DFT results

## MnFeSnSb2(PO4)6 (space group R3)
r²SCAN+U results
density: 3.86 g/cm³
energy above competing phases: 22 meV/atom

## LuCuMo$_2$O$_8$ (space group I$\bar{4}$, tetragonal)
r2SCAN results
density: 6.63 g/cm³
cohesive energy: 5.81 eV/atom

## BeAl$_2$SnAs$_4$ (space group I$\bar{4}$2m, tetragonal)
r²SCAN+rVV10 results
density: 4.47 g/cm³
energy above competing phases: 4 meV/atom
cohesive energy: 3.81 eV/atom

## Se2S (space group C2)
r²SCAN+rVV10 results
density: 4.04 g/cm³
energy above competing phases: 35 meV/atom
cohesive energy: 2.79 eV/atom

## Sc3Ti5SbO16 (space group C2/m)
r2SCAN results
density: 3.98 g/cm³
energy above competing phases: 52 meV/atom
cohesive energy: 6.58 eV/atom
states at Fermi level: 0.06 per eV per atom

## MnPd$_4$In (space group Cmcm, orthorhombic)
r2SCAN results
density: 10.52 g/cm³
energy above competing phases: 25 meV/atom
cohesive energy: 4.17 eV/atom
states at Fermi level: 0.36 per eV per atom

## dithallium selenide (space group P6$_3$/mmc, hexagonal)
r²SCAN+rVV10 results
density: 8.46 g/cm³
cohesive energy: 2.88 eV/atom
states at Fermi level: 0.036 per eV per atom
experiment: Tl2Se (phase not stated): density 9.05 g/cm³ (298 K), cohesive energy 2.37 eV per atom (heats of formation)

## ScCo$_3$C (space group Pm$\bar{3}$m, cubic)
r2SCAN results
density: 6.90 g/cm³
energy above competing phases: 84 meV/atom
cohesive energy: 5.34 eV/atom
states at Fermi level: 0.45 per eV per atom

## Sr$_{16}$UTa$_6$TcO$_{24}$N$_8$ (space group P2, monoclinic)
r2SCAN results
density: 6.61 g/cm³
energy above competing phases: 71 meV/atom
cohesive energy: 6.16 eV/atom

## RuAsP (space group P2$_1$/c, monoclinic)
r2SCAN results
density: 7.31 g/cm³
energy above competing phases: 11 meV/atom
cohesive energy: 4.74 eV/atom
experiment: RuAsP (loellingite, Pnnm): density 7.41 g/cm³ (298 K)

## LiNiIrSi (space group F$\bar{4}$3m, cubic)
r2SCAN results
density: 10.56 g/cm³
energy above competing phases: -9 meV/atom
cohesive energy: 5.11 eV/atom
states at Fermi level: 0.37 per eV per atom

## TaW$_2$Al (space group P4/nmm, tetragonal)
r2SCAN results
density: 14.68 g/cm³
energy above competing phases: 145 meV/atom
cohesive energy: 6.91 eV/atom
states at Fermi level: 0.82 per eV per atom

## AgZnAlTe$_3$ (space group C222$_1$, orthorhombic)
r²SCAN+rVV10 results
density: 5.46 g/cm³
energy above competing phases: 8 meV/atom
cohesive energy: 3.10 eV/atom

## Hf$_5$In$_2$B$_8$ (space group P$\bar{6}$m2, hexagonal)
PBEsol results
density: 10.91 g/cm³
energy above competing phases: 27 meV/atom
states at Fermi level: 0.32 per eV per atom

## InGa$_2$AlAs$_4$ (space group I$\bar{4}$2m, tetragonal)
r²SCAN+rVV10 results
density: 5.06 g/cm³
energy above competing phases: 13 meV/atom
cohesive energy: 3.54 eV/atom

## SmCo2Ge2 (space group I4/mmm)
r2SCAN results
density: 8.44 g/cm³
energy above competing phases: -47 meV/atom
states at Fermi level: 0.52 per eV per atom